Calculated properties

SrCa3Pt [Pm-3m], neutral Sr vacancy, 40-atom cell | HSE12 | density of states within about 0.4 eV of the Fermi energy: 0.533 states/eV per atom
intermetallic Pt3CuAl2 [P4/mmm], neutral copper-on-aluminum antisite defect, 24-atom supercell | MS-PBEl | density of states within about 0.4 eV of the Fermi energy: 0.278 states/eV per atom
LaIr [P63/mmc], Ba substituting for La, 1 in 16 | HSE12s | density of states within about 0.4 eV of the Fermi energy: 0.307 states/eV per atom
MgHf4S8 [C2/m], P substituting for S (site 2 of 3), 1 in 16 | OFR2 | density of states within about 0.4 eV of the Fermi energy: 0.323 states/eV per atom
Ti4N (titanium nitride) [Cmmm] | WC | density of states within about 0.4 eV of the Fermi energy: 0.901 states/eV per atom
L12 PdCu3 [Pm-3m], ruthenium on the palladium site, 1 of 8 replaced | optPBE-vdW | density of states within about 0.4 eV of the Fermi energy: 0.517 states/eV per atom
intermetallic CaLa2In9 [P4/mmm] | LDA | density of states within about 0.4 eV of the Fermi energy: 0.504 states/eV per atom
Zr3Ge2 [P4/mbm] | SCAN | density of states within about 0.4 eV of the Fermi energy: 0.694 states/eV per atom
LiNb2O4 (lithium niobium oxide) [Pnnm], neutral niobium vacancy, 28-atom supercell | GGA-PBEsol | density of states within about 0.4 eV of the Fermi energy: 0.343 states/eV per atom
intermetallic Ba2Sr3InGa5 [P-6m2], neutral gallium vacancy (3-fold site), 33-atom supercell | HSE | density of states within about 0.4 eV of the Fermi energy: 0.459 states/eV per atom
intermetallic Ti3Ni4 [R-3], lutetium on the titanium site, 1 of 12 replaced | GGA-PBEsol | density of states within about 0.4 eV of the Fermi energy: 0.838 states/eV per atom
W2TiVO8 (tungsten titanium vanadium oxide) [Imm2], neutral tungsten vacancy (site 1 of 2), 36-atom supercell | HSE | density of states within about 0.4 eV of the Fermi energy: 0.094 states/eV per atom | spin polarization near the Fermi level: 64.43 % | net spin magnetic moment per cell: 6.999 Bohr magnetons | largest single-site spin moment (m_max): 1.770 Bohr magnetons